Computed values

Task: estimate the LDA result for the (10-11) surface of Nb7Ir6 (R-3m) (4.5 Å film).
Answer: theoretical band gap 0.00 eV